We ran rev-vdW-DF2 on diamond-structure Pb (Fd3̄m) (remark: without LO-TO splitting) and found that its highest zone-center phonon frequency is 103 cm⁻¹.
We ran SevenNet-l3i5 (machine-learned potential) on B19 WIr (Pmma) and found that its formation energy is -0.32 eV per atom.
When Al₇N₂P₃As₂ (Imm2) (+3% uniaxial strain along [001]) is calculated with GGA-PBEsol, the energy relative to the unstrained cell is 3.484 meV/atom and the uniaxial stress, positive in tension is 2.205 GPa.
We ran CHGNet 0.3.0 (machine-learned potential) on CoLaScO₄ (I4mm) and found that its lowest optical phonon at the zone centre (negative if imaginary) is -217.2 cm⁻¹.
When ordered GeS₀.₅Se₀.₅ (Pmn2₁) (+1.6% biaxial strain in the (010) plane) is calculated with rev-vdW-DF2, the volume is 22.7 Å³ per atom.
When wurtzite InAs (P63mc) is calculated with PET-MAD-S 1.6 (machine-learned potential), the elastic constant C44 is 22.57 GPa, the Poisson's ratio (Hill average) is 0.294, the Vickers hardness (empirical estimate) is 4.053 GPa, the longitudinal speed of sound in a polycrystal is 4.076 km/s, the transverse speed of sound in a polycrystal is 2.200 km/s and the elastic Debye temperature is 239.6 K. In experiments on InAs (F-43m), the Poisson's ratio is 0.3, the longitudinal speed of sound is 4.28 km/s and the transverse speed of sound is 2.35 km/s. In experiments on InAs (sphalerite, F-43m), the Vickers hardness is 3.3 GPa and the Debye temperature is 249 K.
When Sn₃S₄Se₂ (C2/m) (C2/m order with 50% unlike pairs) is calculated with PBE+D3(BJ), the calculated band gap is 0.94 eV.
When AuPd₂Sn (Ama2) is calculated with GGA-PBEsol, the formation energy is -0.37 eV per atom.
We ran TPSS on PbNi₂O₃ (Cmmm) and found that its density of states within about 0.2 eV of the Fermi level is 0.483 states/eV per atom, its spin polarisation near the Fermi level is -42.47 % and its largest spin moment on one atom is 0.507 μB.
We ran RPBE on La2WMoN6 (Pmm2) and found that its density of states within about 0.2 eV of the Fermi level is 0.088 states/eV per atom.
When Cs₄Au₆S₅ (P31m) (+1.5% uniaxial strain along [0001], other dimensions held) is calculated with GGA-PBEsol, the mean distance to the nearest neighbour is 2.624 Å, the shortest distance from S to its first shell of neighbours is 2.298 Å and the longest distance from S to its first shell of neighbours is 2.305 Å.
When AgCuSn₂ (P3m1) (on the lattice of AgCuAl2) is calculated with DFT-LDA, the density of states within about 0.2 eV of the Fermi level is 0.361 states/eV per atom and the mean Fermi velocity is 9.568 10⁵ m/s.
We ran PET-MAD-S 1.6 (machine-learned potential) on In₄AlN₃As₂ (R3m) and found that its formation energy is -0.14 eV per atom.
When BaSrMg₄As₄ (P3̄m1) is calculated with revPBE, the hole mass (harmonic mean over directions) is 0.261 m_e.
We ran GGA-PBEsol on ordered ScGe₀.₅Si₀.₅ (Amm2) and found that its longest distance from Sc to its first shell of neighbours is 2.982 Å.
When ordered Ge₁.₅Si₁.₅N₄ (C2) is calculated with SevenNet-0 (machine-learned potential) (remark: without LO-TO splitting), the highest zone-center phonon frequency is 895 cm⁻¹.
When tetragonal MoGe₂ (at 3 GPa) is calculated with GGA-PBEsol, the density of states within about 0.2 eV of the Fermi level is 0.222 states/eV per atom and the mean Fermi velocity is 4.039 10⁵ m/s.
When Pb4Mn4PAs3 (Pmm2) is calculated with PW91, the net magnetic moment is 0.00 μB per atom.
We ran PET-OMat-S (machine-learned potential) on ordered Zr₀.₅Ti₀.₅N (P6̄m2) and found that its volume is 10.9 Å³ per atom.
When Ga₄P₂AsSb (Amm2) is calculated with GFN1-xTB (tight binding), the volume is 24.3 Å³ per atom.
When ordered Al₀.₅In₁.₅O₃ (R3) is calculated with GGA-PBE, the volume is 12.0 Å³ per atom.
We ran GGA-PBE on wurtzite AlP (P63mc) and found that its volume is 20.9 Å³ per atom.
We ran GGA-PBEsol on CdZn₃S₂Te₂ (Cmm2) (+1% biaxial strain in the (010) plane) and found that its volume is 25.0 Å³ per atom.
When ZnCo₂Te₄ (Fd3̄m) is calculated with PET-OMat-S (machine-learned potential), the formation energy is -0.21 eV per atom.